DFT results

| formula | symmetry | system | theory | remark | result |
|---|---|---|---|---|---|
| L12 PtNi3 | - | under biaxial strain of +2.25% in the (001) plane | GGA-PBE | - | near-Fermi-level density of states (DOS, window half-width ≈ 0.2 eV) 1.662 states/eV per atom; average vF 2.483 10⁵ m/s; spin polarization near EF -68.64 %; max. atomic spin moment ms 0.739 μ_B; energy relative to the unstrained structure 9.107 meV per atom; average in-plane normal stress (+ tensile, − compressive) 5.044 GPa |
| SnZrSe4 | Cmmm | under 4.5 GPa | LAK | - | near-Fermi-level density of states (DOS, window half-width ≈ 0.2 eV) 0.095 states/eV per atom |
| Nb2CN | Imm2 | - | DFT-LDA | - | near-Fermi-level density of states (DOS, window half-width ≈ 0.2 eV) 0.516 states/eV per atom; average vF 3.400 10⁵ m/s |
| ordered Ta0.5Nb0.5S4 | P422 | - | GGA-PBE | - | near-Fermi-level density of states (DOS, window half-width ≈ 0.2 eV) 0.235 states/eV per atom |
| NiCuCoTi | P4mm | - | DFT-LDA | doubtful | near-Fermi-level density of states (DOS, window half-width ≈ 0.2 eV) 0.759 states/eV per atom; average vF 1.618 10⁵ m/s |
| Sn4Au2NiCo | P2/m | - | GGA-PBEsol | - | near-Fermi-level density of states (DOS, window half-width ≈ 0.2 eV) 0.482 states/eV per atom |
| MoTiTe4 | P-6m2 | - | r2SCAN+rVV10 | - | near-Fermi-level density of states (DOS, window half-width ≈ 0.2 eV) 0.228 states/eV per atom |
| FeB-type hafnium monosilicide | - | uniaxial strain ∥ [100]: +1% | GGA-PBE | - | near-Fermi-level density of states (DOS, window half-width ≈ 0.2 eV) 0.228 states/eV per atom; energy relative to the unstrained structure 0.959 meV per atom; uniaxial stress (tension positive) 1.751 GPa |
| ordered Sn0.125Ge0.875 | Cm | strained +2.25% in shear between [010] and [100] | GFN1-xTB (tight binding) | - | near-Fermi-level density of states (DOS, window half-width ≈ 0.2 eV) 0.028 states/eV per atom; energy relative to the unstrained structure 1.101 meV per atom; tangential stress 0.615 GPa |
| CoRuSi4 | R-3m | - | WC | - | near-Fermi-level density of states (DOS, window half-width ≈ 0.2 eV) 0.343 states/eV per atom |
| CoRu | R-3m | - | WC | not the ground state | near-Fermi-level density of states (DOS, window half-width ≈ 0.2 eV) 1.386 states/eV per atom; average vF 4.045 10⁵ m/s; spin polarization near EF -4.93 %; max. atomic spin moment ms 0.879 μ_B |
| VMoS4 | P-6m2 | under biaxial strain of +3% in the (0001) plane | DFT-LDA | - | near-Fermi-level density of states (DOS, window half-width ≈ 0.2 eV) 0.522 states/eV per atom; spin polarization near EF -17.93 %; max. atomic spin moment ms 0.243 μ_B |
| Ni2PtCo2Fe5 | P4mm | - | GGA-PBEsol | - | near-Fermi-level density of states (DOS, window half-width ≈ 0.2 eV) 0.864 states/eV per atom; spin polarization near EF -57.24 %; max. atomic spin moment ms 2.736 μ_B |
| zinc phosphide (Zn3P2) | Pn-3m | under 4 GPa | GGA-PBE | - | near-Fermi-level density of states (DOS, window half-width ≈ 0.2 eV) 0.121 states/eV per atom |
| alpha-bismuth | - | (0001) in-plane biaxial strain of -1.5%, no out-of-plane cell relaxation | DFT-LDA | - | near-Fermi-level density of states (DOS, window half-width ≈ 0.2 eV) 0.090 states/eV per atom; energy relative to the unstrained structure 5.945 meV per atom; average in-plane normal stress (+ tensile, − compressive) -1.831 GPa |
| MoHfTi2C4 | C2/m | uniaxial strain ∥ [010]: +2.4% | r²SCAN | - | near-Fermi-level density of states (DOS, window half-width ≈ 0.2 eV) 0.312 states/eV per atom; energy relative to the unstrained structure 8.744 meV per atom; uniaxial stress (tension positive) 10.97 GPa |
| BiRuO3 | R3c | +2% biaxial strain in the (11-20) plane | GGA-PBEsol | - | near-Fermi-level density of states (DOS, window half-width ≈ 0.2 eV) 0.667 states/eV per atom; energy relative to the unstrained structure 5.018 meV per atom; average in-plane normal stress (+ tensile, − compressive) 3.372 GPa |
| ZnMnO2 | Pmc2_1 | under biaxial strain of -3% in the (001) plane | SCAN | doubtful | near-Fermi-level density of states (DOS, window half-width ≈ 0.2 eV) 0.019 states/eV per atom |
| NbTeF2 | P4/mmm | - | LDA+U | - | near-Fermi-level density of states (DOS, window half-width ≈ 0.2 eV) 0.562 states/eV per atom; average vF 4.682 10⁵ m/s |
| VTiGe2 | Pmmm | under 4.5 GPa | GGA-PBEsol | - | near-Fermi-level density of states (DOS, window half-width ≈ 0.2 eV) 0.699 states/eV per atom |
| Al2Cu5Rh | R-3m | - | PBE+SOC | - | near-Fermi-level density of states (DOS, window half-width ≈ 0.2 eV) 0.313 states/eV per atom |
| Bi3Hg | Pm-3m | - | GGA-PBE | - | near-Fermi-level density of states (DOS, window half-width ≈ 0.2 eV) 0.639 states/eV per atom |
| CuRh2 | I4/mcm | - | GGA-PBEsol | - | near-Fermi-level density of states (DOS, window half-width ≈ 0.2 eV) 1.544 states/eV per atom; spin polarization near EF 2.76 %; max. atomic spin moment ms 0.683 μ_B |
| hcp Cd | P63/mmc | - | GGA-PBEsol | - | near-Fermi-level density of states (DOS, window half-width ≈ 0.2 eV) 0.221 states/eV per atom; average vF 14.20 10⁵ m/s |